Calculated properties

Calculations on P-3m1 Ge2Sb2Te5(0001) on I-42d AgAlS2(110) with r²SCAN+rVV10 yield an ideal work of separation of 0.217 J m⁻², a shortest interfacial contact distance of 2.85 angstrom and a dipole potential step across the interface of -0.646 eV.

Calculations on a Ta5Si3 (110) (I4/mcm)/In6S7 (001) (P21/m) junction with r²SCAN+rVV10 (remark: this method failed a lab check: work of separation) yield an ideal work of separation of 2.69 J m⁻².

Calculations on a TiGa3 (001) (I4/mmm)/SiTe2 (01-11) (P-3m1) junction with r²SCAN+rVV10 yield an ideal work of separation of 2.11 J m⁻², a shortest interfacial contact distance of 2.70 angstrom and a contact potential difference Φ(TiGa3) − Φ(SiTe2) of -1.01 eV.

Calculations on P21/m ZrTe3(001) on I4/mmm Pt2Si(100), fit 3 with r²SCAN+rVV10 yield an ideal work of separation of 0.965 J m⁻², a shortest interfacial contact distance of 2.71 angstrom and a contact potential difference Φ(ZrTe3) − Φ(Pt2Si) of -0.407 eV.